DFT results

[PBEsol ΔSCF on r2SCAN+rVV10 geometries] zinc-blende ZnS(110), with one H2S for each top Zn, a third of them split into SH and H, surface Zn atom (bonded to 3 S, and to N of the adsorbate; 2.0 Å below the adsorbate-free surface's top heavy atom) beside reacted aniline (bonded to the surface, from which H2S came loose), coverage 0.82 per nm² (remark: its lab check passed, but had no case like this; the surface is metastable, as it has a lower form; its calibration, in a metal, may not carry over; other products may be lower): Zn 2p3/2 binding energy (referenced to the vacuum level of the adsorbate-free surface, calibrated to one measured line) = 1026.64 eV
[PBEsol ΔSCF on r2SCAN+rVV10 geometries] hydroxylated w-ZnO(0001) with a bridging OH coverage of 5.6 nm⁻², surface Zn atom (bonded to 3 O, and to O of the adsorbate; 1.3 Å below the adsorbate-free surface's top heavy atom) beside the adsorbed product of the step O-ZnEt* + OH → O-Zn(OH)* + Et (earlier: ZnEt2 binds at O-H and loses Et as C2H6), coverage 0.92 per nm² (remark: its lab check passed, but had no case like this; the slab has an unscreened polarization field; the slab's own field lowers the top's lines by roughly 0.2 eV against the substrate's; its calibration, in a metal, may not carry over; the product may have lower forms): Zn 2p3/2 binding energy (referenced to the vacuum level of the adsorbate-free surface, calibrated to one measured line) = 1024.38 eV